With HISS, we obtain for the (1 0 0) facet of Al2Hf3 (space group P4_2/mnm) (15.0 Å slab) an E_vac − EF of 3.88 eV.
With r²SCAN, we obtain for the (1 0 0) facet of SnCu3Pt4 (space group I4/mmm) (10.0 Å slab) an E_vac − EF of 4.90 eV.
Calculations on the (0 0 1) facet of Pd5Pt2 (space group C2/m) (6.1 Å slab) with GGA-PBEsol yield an E_vac − EF of 4.88 eV.
With HSE12, we obtain for the (1 0 0) facet of BiAu2Y2 (space group P4/mbm) (3.9 Å slab) an E_vac − EF of 4.05 eV.
With r²SCAN, we obtain for the (1 0 0) facet of Sn2Ti3N5 (space group C2/m) (20.0 Å slab) an E_vac − EF of 3.79 eV.
Calculations on the (110) surface of InSn2Te4 (space group I-42d) (7.4 Å film) with GGA-PBEsol yield an E_vac − EF of 4.79 eV.
With GGA-PBEsol, we obtain for the (0 1 0) facet of PdMn2Sc3Ge3 (space group Amm2) (5.6 Å slab) (remark: not the ground state) an E_vac − EF of 3.45 eV.
Calculations on the (11-20) facet of SnBa3N (space group P6_3/mmc) (15.1 Å slab) with HSE yield an E_vac − EF of 2.15 eV.